formula	space group	system	functional	remark	result
InGaZnO4	P2/m	Ir on Ga's site, Ga and Zn ordered in rows, charge +1, spin 1/2, about Cs symmetry, nucleus: Zn with 4 O at 1.95 to 2.05 Å, 3.45 Å from the atom with the most spin, mean of 2 alike	r2SCAN on HSE06 geometries	-	eQV_zz/h (⁶⁷Zn) 17.0 MHz; N↑ − N↓ in the atom's Voronoi cell 0.009 electrons
OH-terminated amorphous SiO2 (4.1 OH nm⁻²)	-	reaction O-H* + MoCp2H2 → O-MoH2(C5H5)* + CpH (MoCp2H2 = bis(cyclopentadienyl)dihydridomolybdenum), 1.45 nm² surface unit cell	HSE06-D3(BJ)//r2SCAN+rVV10	r2SCAN+rVV10 missed its lab check on barriers; one patch of a glass that a learned potential made; the adsorbed and transition states count from slightly different forms of the surface; the reference surface relaxed to a lower form; the slab has a lower form	activation barrier from the adsorbed state 1.45 eV
gas-phase reaction Al(CH3CH(CH2)CH3)2(iPr-amd) → AlH(CH3CH(CH2)CH3)(iPr-amd) + CH3C(CH2)CH3	-	iPr-amd: N,N'-diisopropylacetamidinate	transition-state theory on ωB97M(2)//PBE0-D3(BJ) with Lindemann falloff	the same calculation in ωB97M-V missed its lab check on main-group rates	log10 of the rate constant in s⁻¹ at 300 °C in 100 Pa of N2 -4.8
a shorted capacitor of tetragonal (P4mm) KNbO3 (001) between Pt(001) electrodes	-	17 cation planes thick, ending in KO, fcc Pt strained to fit the film, abrupt single-domain model, planes counted from the interface that the polarization points away from	r2SCAN+rVV10	not checked against measurements	N(EF) in cation plane 13 6.7e-06 per eV per cation; N(EF) in cation plane 14 0.0037 per eV per cation; N(EF) in cation plane 15 0.00018 per eV per cation; N(EF) in cation plane 16 0.045 per eV per cation; N(EF) in cation plane 17 0.019 per eV per cation
SiH3CH3 adsorbed on Co/Si-terminated CoSi(100)	-	-	RPBE//rev-vdW-DF2	the same calculation in rev-vdW-DF2 missed its lab check on binding energies	adsorption Gibbs free energy ΔG_ads(T, p) at T = 200 °C and p = 10 Pa, harmonic approximation 0.68 eV; adsorption Gibbs free energy ΔG_ads(T, p) at T = 300 °C and p = 10 Pa, harmonic approximation 0.92 eV; adsorption Gibbs free energy ΔG_ads(T, p) at T = 400 °C and p = 10 Pa, harmonic approximation 1.17 eV
ring opening of adsorbed cyclo[CCCCHCH] to CCHCHCC* on Ru(10-15)	-	-	r2SCAN+rVV10//rev-vdW-DF2	the same calculation in rev-vdW-DF2 missed its lab check	ETS − EIS, with the adsorbed reactant as initial state 0.20 eV
OH-functionalized 4H-SiC(0001) with one group on each top-layer Si atom	-	reaction O-H* + HfCl4 → O-HfCl3* + HCl, 0.98 nm² periodic slab, gas held at 10 Pa	transition-state theory on ωB97M-V//r2SCAN+rVV10	r2SCAN+rVV10 missed its lab check on sticking probabilities; an unconfirmed saddle; on the hexagonally stacked one of this polytype's two terraces; with estimated vibrations	log10(r_net / s⁻¹) per site at 150 °C, competing reactions neglected 4.2; log10(r_net / s⁻¹) per site at 250 °C, competing reactions neglected 4.1; log10(r_net / s⁻¹) per site at 350 °C, competing reactions neglected 4.1; log10(r_net / s⁻¹) per site at 450 °C, competing reactions neglected 4.0
Si	-	Ge–Si complex (Ge_Si–Si_i), charge -1, spin 1/2, about Cs symmetry, nucleus: Si with 3 Si at 2.29 to 2.47 Å and 1 Ge at 2.50 Å, part of the defect, 2.5 Å from the atom with the most spin	PBEsol on HSE06 geometries	probably depends on the cell's size; sensitive to the k-mesh	N↑ − N↓ in the atom's Voronoi cell 0.088 electrons
single platinum atom substituted into the rhodium lattice 2.2 Å beneath the (111) face	-	-	rev-vdW-DF2	-	perpendicular height of platinum measured from the outermost atoms of the clean surface -2.15 angstrom; distance of Pt from the ideal lattice position 0.00 angstrom; d_min(Pt–Rh) 2.69 angstrom; atoms-in-molecules (AIM) charge of platinum -0.22 e; Δr_max (host atoms) 0.03 angstrom
AlN	-	N vacancy, charge state +1, free-carrier scattering neglected, directionally averaged	HSE06 (partly with r2SCAN force constants) + T-matrix and Boltzmann transport	the same calculation in r2SCAN missed its lab check on dopants that give free carriers; the defect's scattering is probably a little low; a lower structure may have been missed; this charge state may not be the stable one	lattice thermal conductivity (LTC) with 1 × 10^17 defects/cm^3 at T = 300 K 340 W/(m K); κ_lat(300 K) at a defect concentration of 1×10¹⁸ cm⁻³ 335 W/(m K); lattice thermal conductivity at 300 K for a defect concentration of 1 × 10¹⁹ cm⁻³ 299 W/(m K); lattice thermal conductivity at 300 K for a defect concentration of 1 × 10²⁰ cm⁻³ 183 W/(m K); phononic thermal conductivity at 300 K with 1 × 10²¹ defects per cubic centimetre 73.4 W/(m K)
OH-terminated amorphous HfO2 (6.7 OH nm⁻²)	-	reaction [C5H7O2]* + HfCp(NMe2)3 → NMe2* + [C5H7O2]Hf(C5H5)(NMe2)2* (HfCp(NMe2)3 = (cyclopentadienyl)tris(dimethylamido)hafnium) at a full inhibitor layer of acetylacetone (enol) (bound by Hacac + OH* → C5H7O2* + H2O; 3.3 per nm²), less one molecule per cell,, 1.19 nm² surface unit cell	optB88-vdW//r2SCAN+rVV10	not checked against measurements; one patch of a glass that a learned potential made; other bonds change too	reaction energy before product desorption, relative to the separated reactants -0.31 eV
clean (111) facet of Cu	-	reaction [C2H5S]* + Hf(NMe2)4 → NMe2* + [C2H5S]Hf(NMe2)3 (Hf(NMe2)4 = tetrakis(dimethylamido)hafnium) at a full inhibitor layer of ethanethiol (bound by EtSH → C2H5S* + ½ H2; 6.1 per nm²), less one molecule per cell,, 1.48 nm² periodic slab, gas held at 10 Pa	transition-state theory on rev-vdW-DF2//r2SCAN+rVV10	not checked against measurements; from a constrained structure, not a true saddle; with estimated vibrations	base-10 logarithm of the unimolecular rate constant from the adsorbed state in s⁻¹ at 250 °C -11.2